DFT results

Within GGA-PBE, VNCl (Cmmm) is found to have a density of states within about 0.2 eV of the Fermi level of 0.351 states/eV per atom, a spin polarisation near the Fermi level of 64.43 % and a largest spin moment on one atom of 0.753 μB.